A (0 1 0)-oriented surface of IrGe (space group Pnma) (thickness t = 3.6 Å) was studied in MACE-MPA-0 (machine-learned potential), where its surface formation energy equals 1.03 J m-2.
Experimentally, Ti (P63/mmc) has a mean surface energy of 1.7 J/m². A (1 1 1)-oriented surface of Ti (titanium) (space group Fm$\bar{3}$m) (thickness t = 14.2 Å) was studied in DFT-PBE, where its surface formation energy equals 1.84 J m-2.
A (1 0 0)-oriented surface of NiAuLi$_{2}$O$_{4}$ (space group I$\bar{4}$m2) (thickness t = 4.3 Å) was studied in DFT-r2SCAN (remark: doubtful: it includes the strain energy of another functional's geometry), where its surface formation energy equals 0.61 J m-2.
Within DFT (LDA), a (1 1 0)-oriented surface of ZnCdPt$_{2}$ (space group P4/mmm) (thickness t = 8.2 Å) is found to have a surface formation energy of 2.08 J m-2.
A (1 0 0)-oriented surface of TaTi (space group Cmmm) (thickness t = 9.7 Å) was studied in PET-MAD-S 1.6 (machine-learned potential), where its surface formation energy equals 2.27 J m-2.
A (1 1 0)-oriented surface of FeCo$_{2}$Si (space group Fm$\bar{3}$m) (thickness t = 7.8 Å) was studied in DFT-PBE (remark: doubtful: it includes the strain energy of another functional's geometry), where its surface formation energy equals 1.86 J m-2.
A (1 1 0)-oriented surface of HfZrN$_{2}$ (space group P4/mmm) (thickness t = 4.5 Å) was studied in DFT-PBEsol, where its surface formation energy equals 1.71 J m-2.
A (11$\bar{2}$0)-oriented surface of Zn$_{2}$CaAsSb (space group P3m1) (thickness t = 8.5 Å) was studied in PW91 (remark: doubtful: it includes the strain energy of another functional's geometry), where its surface formation energy equals 0.46 J m-2.
Within PBE+D3(BJ), a (1 0 0)-oriented surface of In$_{5}$P$_{3}$As$_{2}$ (space group I$\bar{4}$m2) (thickness t = 6.3 Å) (remark: doubtful: it includes the strain energy of another functional's geometry) is found to have a surface formation energy of 0.78 J m-2.
Within MACE-MPA-0 (machine-learned potential), a (0 1 0)-oriented surface of SnHfO$_{4}$ (space group P2$_{1}$/m) (thickness t = 6.9 Å) is found to have a surface formation energy of 0.96 J m-2.
Within DFT-PBEsol, a (1 0 0)-oriented surface of NiCoMn$_{2}$P$_{2}$ (space group Pmn2$_{1}$) (thickness t = 3.4 Å) is found to have a surface formation energy of 2.24 J m-2.
Within WC, a (0 1 0)-oriented surface of NbTi$_{3}$CN$_{3}$ (space group Cm) (thickness t = 6.0 Å) (remark: doubtful: it includes the strain energy of another functional's geometry) is found to have a surface formation energy of 3.21 J m-2.